ordered In0.5Ga0.5P0.5As0.5 (R3m) (ε_biax = -2% in the (0001) plane) was studied in DFT-PBE (remark: doubtful: the gap is so narrow that the bands may be inverted), where its hole mass (harmonic mean over directions) equals 0.053 m_e. MnAgAsS3 (Cc) was studied in DFT-PBE (remark: not the ground state; doubtful), where its hole mass (harmonic mean over directions) equals 0.751 m_e. Within DFT-PBEsol, ordered Mg0.5Cd0.5S (R3m) (ε_biax = +2% in the (0001) plane) is found to have a hole mass (harmonic mean over directions) of 0.429 m_e, an energy relative to the unstrained cell of 5.540 meV/atom and a mean in-plane stress, positive in tension of 1.974 GPa. Within AM05, MoTiLi2O6 (R3) is found to have a hole mass (harmonic mean over directions) of 1.964 m_e. cubic CsSnBr3 (Pm-3m) (-0.5% biaxial strain in the (110) plane) was studied in GLLB-SC, where its hole mass (harmonic mean over directions) equals 0.081 m_e. Na6AsPO8 (P23) (P = 5 GPa) was studied in mBJ (remark: doubtful), where its hole mass (harmonic mean over directions) equals 7.274 m_e. H2GeMoO6 (R-3) was studied in DFT-PBE, where its hole mass (harmonic mean over directions) equals 1.017 m_e. CuAu-ordered Ga0.5Al0.5As (P-4m2) ((001)-plane biaxial strain: -1.5%, cell clamped out of plane) was studied in rSCAN, where its hole mass (harmonic mean over directions) equals 0.200 m_e, its energy relative to the unstrained cell equals 5.916 meV/atom and its mean in-plane stress, positive in tension equals -2.820 GPa.